Calculated properties

Formula; Symmetry; Method; Remark; Total magnetic moment per atom [Bohr magnetons per atom]; lab value
tetragonal SrLa2Sc2O7; P4_2/mnm; DFT-HSE06; -; 0.00; -
tetragonal LiAlSnS4; I-4; r²SCAN+rVV10; -; 0.00; -
Pd2B; Pnnm; DFT-r2SCAN; -; 0.00; -
triclinic Fe11O12; P-1; r²SCAN+U; -; 0.00; -
K2P; R-3m; DFT-r2SCAN; -; 0.00; -
tetragonal Ra3Bi2O6; I4/mmm; DFT-r2SCAN; -; 0.00; -
monoclinic Na2CuF4; P2_1/c; r²SCAN+U; the magnetic order is undecided; 0.14; -
tetragonal Ag2CdGeTe4; I-4; r²SCAN+rVV10; -; 0.00; -
Fe3NiN; Pm-3m; DFT-r2SCAN; -; 1.77; saturation moment per atom 1.44 μB
orthorhombic TiWP2; Imm2; DFT-r2SCAN; -; 0.00; -
YCr2Si2C; P4/mmm; DFT-r2SCAN; -; 0.00; -
tetragonal Ti4Os3Be; P4/mmm; DFT-r2SCAN; -; 0.00; -
cubic Th2C; Fd-3m; DFT-r2SCAN; the magnetic order is undecided; 0.19; -
Cs3ScF6; P4/mnc; r²SCAN+rVV10; -; 0.00; -
tetragonal MgHgCd2Se4; I-42m; r²SCAN+rVV10; -; 0.00; -
tetragonal TlCuSe2; I-42d; DFT-r2SCAN; -; 0.00; -
orthorhombic Rh2InSi; Pmmn; DFT-r2SCAN; -; 0.00; -
cubic Rh4Zn3As; Im-3m; r²SCAN+rVV10; -; 0.00; -
RhPdSb; P4/nmm; DFT-r2SCAN; -; 0.00; -
tetragonal TbFe4Al8; I4/mmm; DFT-r2SCAN; 4f moments left out; 0.54; -
hexagonal Co7Pd; P-6m2; DFT-r2SCAN; -; 1.64; -
TiNb4S8; P63/mmc; r²SCAN+rVV10; -; 0.01; -
monoclinic AgIr(SO4)2; C2/m; r²SCAN+rVV10; -; 0.00; -
triclinic InGa3O6; P-1; DFT-r2SCAN; -; 0.00; -